Q: What does r2SCAN meta-GGA give for Ga2Ca2SrSi2 (space group #71)?
A: The net magnetization is 0.00 μB/atom.

Q: What does r2SCAN meta-GGA give for Al7Sr2Ge (space group #123)?
A: The shear modulus is 22 GPa and the elastic modulus is 59 GPa.